First-principles data

LiSrGaN2 [C2/m] by r2SCAN + spin-orbit coupling -> spin splitting of the valence band 0.00 meV, valence-band spin-splitting coefficient α 0.00 eV Å, conduction-band spin splitting 0.00 meV, SOC-induced spin-splitting parameter α (conduction band) 0.00 eV Å